Calculated properties

Formula	Space group	Case	experiment	Method	Result
Ni3PdCu2Sn2	Pn-3m, cubic	-	-	SCAN+rVV10	density of states within about 0.4 eV of the Fermi energy 0.539 states/eV per atom
Zr2N	P-3m1, trigonal	neutral vacant Zr site (Va(Zr)), 27 atoms/cell	-	HSE12s	density of states within about 0.4 eV of the Fermi energy 0.572 states/eV per atom
V3W3Mo	P-1, triclinic	-	-	DFT (LDA)	density of states within about 0.4 eV of the Fermi energy 0.731 states/eV per atom
Sr2Zn4InAl3	P-4m2, tetragonal	neutral vacant Al site (Va(Al)) (4-fold site), 30 atoms/cell	-	HSE03	density of states within about 0.4 eV of the Fermi energy 0.385 states/eV per atom
LuIrAl	P-62m	Sn substituting for Al, 16.7% Sn	-	LDA+SOC	density of states within about 0.4 eV of the Fermi energy 0.605 states/eV per atom
CaZnSn	P63mc, hexagonal	-	-	DFT-HSE06	density of states within about 0.4 eV of the Fermi energy 0.081 states/eV per atom
MgY2AlN	P4/mmm	C substituting for N, 1 in 8	-	DFT-PBEsol	density of states within about 0.4 eV of the Fermi energy 0.330 states/eV per atom
fcc Co	-	substitutional W atom (W(Co)), substituted fraction x = 1/27	-	DFT-PBEsol	density of states within about 0.4 eV of the Fermi energy 1.196 states/eV per atom; spin polarisation near the Fermi level -53.73 %; largest local magnetic moment (spin contribution) 1.672 Bohr magnetons
Zr2MoSi2	P4/mbm	neutral Zr vacancy, 30-atom cell	-	MS-PBEl	density of states within about 0.4 eV of the Fermi energy 0.474 states/eV per atom
Ba2SnSb2	C2/m, monoclinic	-	-	v2-sregTM	density of states within about 0.4 eV of the Fermi energy 0.409 states/eV per atom
CaPd3Si2	Imm2	Y substituting for Ca (site 2 of 2), 1 in 6	-	DFT-PBEsol	density of states within about 0.4 eV of the Fermi energy 0.398 states/eV per atom
Ba2Au2SnAs	P-6m2, hexagonal	Zn incorporated on the As sublattice (Zn(As)), substituted fraction x = 1/4	-	DFT (LDA)	density of states within about 0.4 eV of the Fermi energy 0.500 states/eV per atom
Sc3TlB	R-3m, rhombohedral	Se incorporated on the B sublattice (Se(B)), substituted fraction x = 1/7	-	DFT-PBEsol	density of states within about 0.4 eV of the Fermi energy 0.812 states/eV per atom
AgAl2Te4	P-42m, tetragonal	neutral vacant Ag site (Va(Ag)), 28 atoms/cell	-	DFT-HSE06	density of states within about 0.4 eV of the Fermi energy 0.188 states/eV per atom
eta-Fe5Si3	-	-	ordered moment = 1.05 μB (Mn5Si3 type, for Fe, one of two inequivalent Fe sites)	DFT (LDA)	density of states within about 0.4 eV of the Fermi energy 1.006 states/eV per atom; spin polarisation near the Fermi level -33.78 %; largest local magnetic moment (spin contribution) 1.674 Bohr magnetons
Zr2Pd2Cu2GaAl	P-4m2	neutral Cu vacancy, 32-atom cell	-	DFT-HSE06	density of states within about 0.4 eV of the Fermi energy 0.351 states/eV per atom